DFT results

Within DFT-PBEsol, the (110) surface of TiNbMnRu (space group P4mm) (6.4 Å film) is found to have an electron work function of 4.62 eV.

Ba5Ca (space group P-62m) was studied in HSE12s, where its average DOS within approximately ±0.2 eV of the Fermi level equals 1.306 states/eV per atom.

Within DFT (LDA), a (10-10)-oriented Ag<sub>2</sub>V<sub>3</sub>S<sub>6</sub>Te surface (space group P-62m, #189) (14.1 Å film) is found to have an average DOS within approximately ±0.2 eV of the Fermi level of 0.316 states/eV per atom.

Within DFT (LDA), a neutral vacant Ga site in Y<sub>3</sub>GaN (space group Pm-3m, #221) (40-atom cell) is found to have an average DOS within approximately ±0.4 eV of the Fermi level of 0.588 states/eV per atom.

Al<sub>2</sub>SnIBr<sub>5</sub> (space group P1, #1) was studied in SOGGA11, where its orientationally averaged effective hole mass (harmonic average) equals 1.539 m0.

A neutral vacant Ni site in nickel monoselenide (space group P-3m1, #164) (36-atom cell) was studied in hybrid DFT (HSE06), where its average DOS within approximately ±0.4 eV of the Fermi level equals 0.591 states/eV per atom.

Within optB88-vdW, a substitutional Sn impurity at the Ca site in CaLa<sub>2</sub>RuO<sub>6</sub> (space group P2<sub>1</sub>/c, #14) (1 in 4) is found to have a total magnetic moment per cell of 6 μB and a maximum local spin moment of 1.278 μB.

Within hybrid DFT (HSE06), a substitutional S impurity at the Se site in FrAu<sub>3</sub>Se<sub>2</sub> (space group P-3m1, #164) (1 in 12) (remark: doubtful: it includes the strain energy of another functional's geometry) is found to have an energy of substitution of -0.03 eV.

a (0001)-oriented Ru<sub>2</sub>Co surface (space group P-3m1, #164) (6.3 Å film) was studied in DFT-PBEsol, where its magnetization M equals 0.24 μB per atom.

A substitutional Pd impurity at the Ta site (site 1 of 2) in 4Hb-tantalum disulphide (1 in 12) was studied in DFT (r2SCAN), where its average DOS within approximately ±0.4 eV of the Fermi level equals 0.492 states/eV per atom.

Within M06-2X, Sn5Ge10Si (space group P3m1) (remark: doubtful) is found to have a calculated maximum gap around the Fermi energy of 1.098 eV and a calculated HOMO-LUMO gap of 1.098 eV.

Within BEEF-vdW, a substitutional Pt impurity at the Ni site in NiFe (space group P6<sub>3</sub>/mmc, #194) (1 in 18) (remark: doubtful) is found to have a total magnetic moment per cell of 57.58 μB.

Within DFT (r2SCAN), Nb<sub>3</sub>WRh<sub>4</sub>Ni<sub>8</sub> (space group I4/mmm, #139) is found to have an average DOS within approximately ±0.4 eV of the Fermi level of 0.789 states/eV per atom and a ΔE<sub>mix</sub> vs. P4/mmm WRhNi<sub>2</sub> and P4/mmm NbRhNi<sub>2</sub> of 4.023 meV atom⁻¹.

Within vdW-DF-C09, the (100) surface of LaNi2GeN (space group Cmcm) (5.5 Å film) is found to have an electron work function of 3.68 eV.

a (010)-oriented Ag<sub>2</sub>InSe<sub>2</sub>S surface (space group Cc, #9) (6.2 Å film) was studied in r²SCAN+D3(BJ)-ATM, where its electron work function equals 5.93 eV.

Ga substituting for Sn in SnSb2Te4 (space group R-3m) (1 in 4) was studied in rVV10, where its energy of substitution equals 0.23 eV.